Ti6CN5 (C2/m); GGA-PBEsol; K_0: 295 GPa
tantalum niobium nitride Ta₅NbN₆ (P6̄2m); GGA-PBEsol; K_0: 329 GPa
Cd4Zn2Te5S (P1); Stillinger-Weber (force field); K_0: 51 GPa
Bi₄PO₄Cl (C2/m); MACE-MPA-0 (machine-learned potential); K_0: 44 GPa
In3GaSb4 (P-43m); PET-MAD-S 1.6 (machine-learned potential); K_0: 44 GPa
dichromium tritelluride (Cr₂Te₃) (R3̄); GGA-PBEsol; K_0: 50 GPa
B₄PN₃ (P4̄3m); SevenNet-l3i5 (machine-learned potential); K_0: 370 GPa
ordered Ga₀.₅Al₀.₅P (Pmc2₁); PET-MAD-S 1.6 (machine-learned potential); K_0: 81 GPa
FePCl (Pmn2₁); GGA-PBE; K_0: 83 GPa
gallium scandium oxide GaScO₃ (R3̄); MACE-MPA-0+D3(BJ) (machine-learned potential); K_0: 189 GPa
Ta₃Nb₃C₂N₄ (C2); PET-OMat-S (machine-learned potential); K_0: 283 GPa
zinc silicon nitride (ZnSiN₂) (R3m); LDA; K_0: 198 GPa
GaAlAsBi (R3m); PET-OMAD-S (machine-learned potential); K_0: 49 GPa
W2MoC3 (Cm); SevenNet-l3i5 (machine-learned potential); K_0: 388 GPa
ordered Cd₀.₂₅Zn₀.₇₅O (Amm2); GGA-PBEsol; K_0: 119 GPa
Rb₂Au₂ICl₅ (P1); PET-OMat-S+D3(BJ) (machine-learned potential); K_0: 14 GPa